Pb2Sn2SeSTe2 (Pm) by PET-MAD-S 1.6 (machine-learned potential) => polycrystalline shear wave velocity 1.526 km s⁻¹, Debye temperature derived from elastic moduli 160.4 K
ordered Hf0.5Ti0.5Se2 (P2/m) by rVV10 => DOS near EF (about ±0.2 eV) 0.216 states/eV per atom
MgTiIrRh (F-43m) by PBEsol => formation energy -0.74 eV per atom
PbB2SnO6 (R-3) by MACE-MPA-0 (machine-learned potential) => stiffness matrix element C44 39.52 GPa, Hill-averaged Poisson ratio 0.314, polycrystalline P-wave velocity 5.402 km s⁻¹, polycrystalline shear wave velocity 2.811 km s⁻¹, Debye temperature derived from elastic moduli 403.1 K